[DFT-r2SCAN] Ga2TaNbO8 (Cm): static dielectric constant κ = 14